First-principles data

CaPtP (I41md, No. 109) by MACE-MPA-0 (machine-learned potential) (remark: without LO-TO splitting) → top zone-centre optical mode 309 1/cm
Ca2TlIO6 (R3) by GW (G0W0@PBE) → computed min. direct gap 4.196 eV